Calculated properties

Crystal, Space group, Functional, DMFT gap in the paramagnetic phase [eV], DMFT mass enhancement, Sommerfeld constant per formula unit calculated within DMFT [mJ/(mol K²)], Maximum DMFT instantaneous local moment √⟨m_z²⟩ [μB], "DMFT long-time local moment along one axis in the paramagnetic state, maximum over sites [μB]"
N4Nb3Ti, #221, "PBEsol+DMFT at 600 K with a fixed double counting, paramagnetic", 0.0, 1.14, 10.1, 1.59, 0.11